formula; space group; method; result
GePd5Sc2; Pbam; r²SCAN; "interband part of Im ε(ω) at a photon energy of 0.5 eV 64; interband part of Im ε(ω) at a photon energy of 0.75 eV 34; interband part of Im ε(ω) at a photon energy of 1 eV 21; interband part of Im ε(ω) at a photon energy of 1.25 eV 19; interband part of Im ε(ω) at a photon energy of 1.5 eV 22; interband part of Im ε(ω) at a photon energy of 2 eV 21"
NaMoSi2O6; C2/c; r2SCAN+U; separation of the two highest valence bands in the VBM spin channel 0.04 eV
AuNb5; Cmmm; r²SCAN; D(EF) with spin-orbit interaction 0.83 per eV per atom
CuFeTi2; Fm-3m; r²SCAN; D(EF) 0.70 per eV per atom
CuO7P2Zn; P21/c; r²SCAN; "n-type DOS effective mass 10 m₀; NC (300 K) 8.3e+20 cm⁻³; energy separation to the next conduction band of the same spin 0.05 eV; hole eff. mass 14 m₀; hole density-of-states effective mass 11 m₀; effective DOS Nv (T = 300 K) 8.7e+20 cm⁻³"
cerium scandium borate; R32; r2SCAN+U; Js 0.053 T
MgSr4; I4/mmm; r²SCAN; net magnetization 0.08 μB per atom
CaO12P3TaTi; R3c; r2SCAN+U; "main component Vzz of the EFG tensor at Ca -4.33 ×10²¹ V/m²; EFG asymmetry parameter η at the Ca site 0.00; abs(CQ) for Ca 4.27 MHz; highest Ca NQR frequency 0.915 MHz; main component Vzz of the EFG tensor at Ti -8.97 ×10²¹ V/m²; EFG asymmetry parameter η at the Ti site 0.02"